DFT results

compound, symmetry, case, theory, remark, result
TiWO5, No. 26, uniaxial strain ∥ [100]: +1.5%, PET-OMAD-S (machine-learned potential), -, atomic volume 16.0 Å3/atom
FeCu2, Fmmm, -, PBEsol, not the ground state, atomic volume 11.2 Å3/atom
Pb3Zn4Te7, No. 8, -, r2SCAN+SOC, -, calculated smallest direct gap 1.099 eV
Ga2Te5, I4/m, +1.12% shear strain between [001] and [100], r2SCAN, doubtful, electron effective mass 0.21 m₀
AlInBi4Se8, No. 10, uniaxial strain ∥ [100]: -1%, PBEsol+D3(BJ), -, calculated VBM–CBM gap 0.00 eV
Ni3Ag, No. 221, -, EAM (force field), -, compression modulus 122 GPa
CBr4N2S3, No. 33, -, rVV10, without LO-TO splitting, highest phonon wavenumber at q = 0 (without LO–TO splitting) 1292 1/cm
MgC2, No. 136, -, PBEsol, -, strong-absorption onset (α = 10 μm⁻¹) 4.494 eV; reflectivity R(λ = 589 nm) 15.79 %; n at 589 nm 2.318; absorption index k at 589 nm 0.000; n at 193 nm 1.701; absorption index k at 193 nm 2.017
LuScNb2Si2, No. 11, -, HSE03, -, electronic DOS in a window of about ±0.4 eV centered on the Fermi energy 0.625 states/eV per atom
NbPt3, No. 139, +1.2% (001) biaxial strain, r2SCAN, -, mean Fermi velocity ⟨vF⟩ 4.763 10⁵ m/s; strain energy 4.274 meV/atom; ⟨σ∥⟩ (tension positive) 3.859 GPa
MoCr4In, F-43m, on the lattice of MoCr4Al, HSE06, -, νH 0.324; isotropic aggregate VP 7.121 km/s; polycrystalline transverse sound velocity 3.631 km/s; elastic Debye temperature θD 523.0 K
Sr3Mg2Ag2Sb4, No. 164, lattice fixed to that of Sr3Mg2Ag2As4, r2SCAN, -, shear modulus (VRH average) 41.39 GPa; polycrystalline Young's modulus (Hill) 107.3 GPa; elastic constant C11 167.7 GPa; elastic constant C12 87.14 GPa; elastic constant C13 54.19 GPa; elastic constant C33 102.1 GPa